DFT results

Crystal	Space group	Theory	Result
orthorhombic ordered Nb$_3$In$_{0.75}$Al$_{0.25}$	Pmmm	r2SCAN meta-GGA	resistivity times mean free path along worst axis 12.3 ×10⁻¹⁶ Ω m²
monoclinic Y$_2$Pd$_2$Ga$_3$	C2/m	r2SCAN meta-GGA	resistivity times mean free path along worst axis 23.1 ×10⁻¹⁶ Ω m²
SrIr2Al9	P6/mmm	r2SCAN meta-GGA	resistivity times mean free path along worst axis 42.9 ×10⁻¹⁶ Ω m²
Ba4Pt2Ag5	P2/m	r2SCAN meta-GGA	resistivity times mean free path along worst axis 43.3 ×10⁻¹⁶ Ω m²
tetragonal EuPdGe$_3$	I4mm	r2SCAN meta-GGA	resistivity times mean free path along worst axis 31.8 ×10⁻¹⁶ Ω m²
tetragonal Mg$_3$Ga	I4/mmm	r2SCAN meta-GGA	resistivity times mean free path along worst axis 9.42 ×10⁻¹⁶ Ω m²
tetragonal tantalum tetratelluride (TaTe$_4$)	P4/mcc	r²SCAN+rVV10	resistivity times mean free path along worst axis 70.7 ×10⁻¹⁶ Ω m²
rhombohedral BaPtZn$_2$	R3m	r2SCAN meta-GGA	resistivity times mean free path along worst axis 22.3 ×10⁻¹⁶ Ω m²
monoclinic CuInGa$_3$	P2$_1$/m	r2SCAN meta-GGA	resistivity times mean free path along worst axis 14.5 ×10⁻¹⁶ Ω m²
monoclinic MgAg$_2$Au$_6$	C2/m	r2SCAN meta-GGA	resistivity times mean free path along worst axis 10.9 ×10⁻¹⁶ Ω m²
orthorhombic CuMnSn$_2$Te$_5$	Cmc2$_1$	r²SCAN+rVV10	resistivity times mean free path along worst axis 55.4 ×10⁻¹⁶ Ω m²; spin polarisation of current 39 %
orthorhombic ThCr$_2$B$_6$	Immm	r2SCAN meta-GGA	resistivity times mean free path along worst axis 22.5 ×10⁻¹⁶ Ω m²
tetragonal Pd$_6$AgGe	P4/mmm	r2SCAN meta-GGA	resistivity times mean free path along worst axis 12.6 ×10⁻¹⁶ Ω m²
orthorhombic VCrB$_4$	Immm	r2SCAN meta-GGA	resistivity times mean free path along worst axis 15.0 ×10⁻¹⁶ Ω m²
Pd3CuZn4	P4/mmm	r2SCAN meta-GGA	resistivity times mean free path along worst axis 11.3 ×10⁻¹⁶ Ω m²
Y2CoNiSi4	Amm2	r2SCAN meta-GGA	resistivity times mean free path along worst axis 42.5 ×10⁻¹⁶ Ω m²